compound; system; functional; remark; thermodynamic threshold energy at 0 K [eV]
the gas-phase dissociative ionization e⁻ + RuOI2 → RuI2⁺ + O + 2 e⁻; -; PBE0-D3(BJ)//ωB97X-D3(BJ); "not checked against measurements; a ground state's spin is unsure"; 12.95
ion-pair dissociation of gaseous OsH into Os⁺ and H⁻ by electron impact; -; B2GP-PLYP-D3(BJ)//ωB97X-D3(BJ); not checked against measurements; 10.40
reaction GeH3(CF3)(g) + e⁻ → GeH3⁺(g) + CF3⁻(g) + e⁻; -; B2GP-PLYP-D3(BJ)//ωB97X-D3(BJ); not checked against measurements; 9.48
reaction SeO(OH)2(g) + e⁻ → SeO(OH)⁻(g) + OH(g); -; r²SCAN-D4//ωB97X-D3(BJ); not checked against measurements; 1.47
the gas-phase dissociative ionization e⁻ + Ir(O2CH)3 → Ir(O2CH)2 + O2CH⁺ (rearranged) + 2 e⁻; -; ωB97M-V//ωB97X-D3(BJ); not checked against measurements; 10.86
dissociative ionization of gaseous HfOI into HfI + O⁺ + 2 e⁻ by electron impact; -; r²SCAN-D4//ωB97X-D3(BJ); not checked against measurements; 21.71
CHCl2 + Br⁻ channel of DEA to gaseous CHCl2Br; -; PBE0-D3(BJ)//ωB97X-D3(BJ); not checked against measurements; -0.84
reaction Ni(CO)3(PF3)(g) + e⁻ → Ni(CO)3⁺(g) + PF3⁻(g) + e⁻; -; B2GP-PLYP-D3(BJ)//ωB97X-D3(BJ); "not checked against measurements; the double hybrid and the other functionals disagree"; 11.51
the gas-phase dissociative electron attachment e⁻ + TaHF3 → TaHF2⁻ + F; -; PBE0-D3(BJ)//ωB97X-D3(BJ); not checked against measurements; 5.14
dipolar dissociation (DD) channel e⁻ + RuBr2 → Br⁻ + [RuBr]⁺ + e⁻ (gas phase); -; B2GP-PLYP-D3(BJ)//ωB97X-D3(BJ); not checked against measurements; 8.15
gas-phase dissociative electron attachment e⁻ + Hf(NMe2)2(OH)2 → Hf(NMe2)2(OH)⁻ + OH; -; PBE0-D3(BJ)//ωB97X-D3(BJ); not checked against measurements; 5.30
the gas-phase dissociative electron attachment e⁻ + C3F6 → CF2CFCF2 + F⁻; parent molecule: hexafluoropropene; CCSD(T)//ωB97X-D3(BJ); not checked against measurements; 1.77